Relaxed structures from a DFT study of the aqueous cleavage of the Ge-Ge bond of Ge(GeH3)2(OH)-GeH3 (a cluster model of germanium) by HF with H3O⁺; 3 further explicit waters, its parts already together

They can include metastable forms and fragments. Learned potentials proposed many of the starting structures.

The reactants' complex (1 F, 4 Ge, 20 H and 5 O atoms, charge +1, singlet), relaxed in B3LYP-D4 in a continuum of water:
30
pbc="F F F"
O -0.239 -1.234 -0.501
Ge 0.106 0.378 -1.437
Ge -1.779 0.566 -2.985
Ge 2.256 0.053 -2.555
Ge 0.048 2.036 0.354
F -2.939 -0.526 2.599
O 0.987 -1.465 1.73
O -2.81 -1.234 0.308
O 3.271 -0.291 1.415
O -0.394 -0.166 3.444
H -0.104 -2.015 -1.063
H -3.099 0.691 -2.196
H -1.85 -0.686 -3.882
H -1.604 1.814 -3.872
H 2.19 -1.203 -3.445
H 2.559 1.283 -3.431
H 3.403 -0.124 -1.539
H 0.118 3.435 -0.289
H 1.232 1.867 1.322
H -1.274 1.906 1.134
H -2.89 -0.814 1.608
H 0.499 -1.4 0.828
H 1.888 -0.999 1.618
H 0.436 -0.932 2.421
H -1.859 -1.262 0.01
H -3.243 -0.597 -0.284
H 3.447 -0.251 0.459
H 3.176 0.638 1.683
H -1.34 -0.25 3.182
H -0.192 0.78 3.362

The products' complex (1 F, 4 Ge, 20 H and 5 O atoms, charge +1, singlet), relaxed in B3LYP-D4 in a continuum of water:
30
pbc="F F F"
O -0.026 0.66 -0.747
Ge -0.161 1.088 1.041
Ge 2.075 0.678 1.952
Ge -1.647 3.016 1.324
Ge -3.594 -0.652 -0.914
F -1.15 -0.337 1.64
O 0.631 -1.819 -1.189
O 2.557 1.18 -1.751
O 3.14 -1.449 -1.423
O -0.127 -2.806 1.052
H -0.8 0.936 -1.268
H 2.563 -0.675 1.413
H 1.953 0.648 3.483
H 2.999 1.818 1.502
H -1.958 3.149 2.822
H -2.924 2.75 0.514
H -0.906 4.256 0.804
H -2.584 -1.809 -0.855
H -2.93 0.586 -1.542
H -4.799 -1.069 -1.778
H -0.583 -2.006 1.39
H 0.324 -0.858 -1.07
H 1.663 -1.765 -1.25
H 3.065 -0.467 -1.559
H 2.54 1.467 -2.676
H 0.364 -2.295 -0.318
H -4.076 -0.305 0.504
H 3.595 -1.554 -0.572
H 1.614 1.11 -1.484
H -0.82 -3.478 0.957

The reactants' complex (1 F, 4 Ge, 20 H and 5 O atoms, charge +1, singlet), relaxed in B3LYP-D4 in a continuum of water:
30
pbc="F F F"
O 1.969 1.742 0.178
Ge 1.187 -0.051 0.748
Ge 3.052 -0.795 2.142
Ge 1.115 -0.972 -1.521
Ge -0.801 0.762 1.918
F 0.221 -2.299 1.511
O 0.55 2.691 -1.72
O -1.542 -2.903 0.02
O -2.899 -0.935 -1.135
O -2.009 1.723 -1.361
H 2.044 2.392 0.897
H 2.534 -1.129 3.552
H 4.103 0.328 2.231
H 3.693 -2.05 1.522
H 1.348 -2.49 -1.444
H 2.259 -0.316 -2.318
H -0.224 -0.683 -2.216
H -2.022 -0.112 1.595
H -0.529 0.72 3.434
H -1.078 2.218 1.493
H -0.552 -2.555 0.854
H 0.887 2.35 -2.565
H -0.363 2.321 -1.633
H 1.414 2.172 -0.575
H -1.173 -3.415 -0.717
H -2.008 -2.119 -0.398
H -2.54 -0.019 -1.181
H -3.763 -0.844 -0.705
H -2.296 2.171 -0.548
H -2.575 2.095 -2.057

The products' complex (1 F, 4 Ge, 20 H and 5 O atoms, charge +1, singlet), relaxed in B3LYP-D4 in a continuum of water:
30
pbc="F F F"
O 0.497 -0.249 0.227
Ge -1.095 -0.351 -0.781
Ge -0.551 -1.806 -2.682
Ge -2.891 -0.413 0.892
Ge 0.116 -3.591 1.251
F -1.091 1.358 -1.432
O -0.114 3.259 0.312
O 0.28 1.342 2.204
O 2.553 0.437 -1.04
O 2.516 3.075 -0.528
H -1.049 -3.132 0.355
H -1.639 -2.884 -2.758
H 0.828 -2.417 -2.405
H -0.541 -0.929 -3.942
H -3.597 0.95 0.847
H -3.845 -1.551 0.509
H -2.238 -0.663 2.258
H 0.175 -2.7 2.503
H 1.434 -3.48 0.469
H -0.118 -5.055 1.667
H -0.588 2.718 -0.351
H 0.063 2.151 1.677
H 1.586 3.244 -0.246
H -0.599 4.096 0.377
H -0.523 1.131 2.705
H 0.43 0.347 1.07
H 3.368 0.06 -0.673
H 1.371 0 -0.295
H 2.611 1.421 -0.882
H 2.652 3.634 -1.307

An intermediate (1 F, 4 Ge, 20 H and 5 O atoms, charge +1, singlet), relaxed in B3LYP-D4 in a continuum of water:
30
pbc="F F F"
O -1.212 0.384 2.444
Ge -0.087 -0.681 0.451
Ge 1.773 0.766 1.102
Ge -0.425 -2.765 1.68
Ge -2.001 0.303 -0.707
F 0.773 -1.461 -1.109
O 0.989 2.536 -2
O 1.229 0.177 -2.977
O 0.351 -0.11 4.629
O -0.637 -0.029 -4.729
H -2.069 -0.041 2.6
H 2.423 0.246 2.4
H 2.835 0.769 -0.014
H 1.276 2.205 1.338
H -1.889 -2.857 2.154
H -0.109 -3.969 0.77
H 0.501 -2.806 2.91
H -3.288 0.038 0.098
H -2.147 -0.32 -2.109
H -1.816 1.827 -0.852
H -0.685 0.213 3.265
H 1.142 1.115 -2.568
H 1.745 2.77 -1.435
H 0.217 2.57 -1.41
H 0.489 0.071 -3.678
H 1.062 -0.498 -2.24
H 0.331 0.605 5.285
H 1.256 -0.094 4.278
H -1.483 -0.16 -4.269
H -0.543 -0.805 -5.307

An intermediate (1 F, 4 Ge, 20 H and 5 O atoms, charge +1, singlet), relaxed in B3LYP-D4 in a continuum of water:
30
pbc="F F F"
O -0.708 -0.428 1.419
Ge 0.503 -1.662 0.619
Ge -0.613 -2.472 -1.411
Ge 2.745 -0.786 1.106
Ge 0.452 2.381 2.322
F 0.243 -2.984 1.829
O -2.067 1.245 -1.739
O -3.054 -0.354 0.264
O 0.29 1.713 -1.009
O 1.854 -0.071 -1.994
H -0.342 0.55 1.62
H 0.255 -3.599 -1.988
H -0.747 -1.308 -2.4
H -1.992 -2.997 -0.98
H 3.739 -1.679 0.35
H 2.94 -0.911 2.626
H 2.836 0.672 0.65
H 1.355 3.507 1.672
H 1.395 2.033 3.543
H -0.566 3.326 3.08
H 2.724 0.297 -2.218
H -2.494 0.662 -1.066
H -0.695 1.498 -1.309
H -3.798 -0.025 0.795
H -3.305 -1.251 -0.016
H -2.05 0.72 -2.556
H 0.32 1.711 -0.013
H 0.921 0.99 -1.373
H -1.632 -0.372 1.009
H 1.492 -0.407 -2.831

An intermediate (1 F, 4 Ge, 20 H and 5 O atoms, charge +1, singlet), relaxed in B3LYP-D4 in a continuum of water:
30
pbc="F F F"
O -1.629 2.052 0.518
Ge -0.504 0.773 -0.828
Ge 1.614 1.442 0.191
Ge -1.265 2.002 -2.798
Ge -1.778 -1.205 -0.164
F 0.762 -0.581 3.069
O 2.105 -2.305 -0.752
O 0.682 -0.57 -2.285
O 1.02 -2.584 1.748
O -1.283 1.236 2.986
H -2.583 2.058 0.334
H 1.364 2.313 1.435
H 2.442 0.206 0.575
H 2.398 2.26 -0.856
H -2.021 3.273 -2.369
H -2.199 1.109 -3.638
H -0.043 2.393 -3.652
H -3.201 -1.068 -0.743
H -1.873 -1.287 1.369
H -1.127 -2.486 -0.715
H -0.557 0.575 2.997
H 2.222 -3.179 -1.159
H 3.006 -1.957 -0.641
H 1.229 -1.226 -1.777
H 1.312 -0.071 -2.83
H 0.858 -1.41 2.479
H 0.162 -3.02 1.62
H 1.392 -2.456 0.837
H -1.524 1.763 1.479
H -0.982 1.951 3.568
